| crystal | system | theory | remark | activation energy (Ea) relative to the adsorbed reactant state [eV] | reverse reaction barrier with respect to separately adsorbed products [eV] | transition-state energy referenced to the vapour-phase reactant [eV] | change in apparent activation energy relative to the clean surface, both measured from the gas phase [eV] |
|---|---|---|---|---|---|---|---|
| elementary step *CO → *C + *O on Ir(111) in the presence of 3.9 preadsorbed CO per nm² | 1.03 nm² cell | rev-vdW-DF2 | this method missed its lab check on clean surfaces' barriers | 3.15 | 1.97 | 1.23 | 0.28 |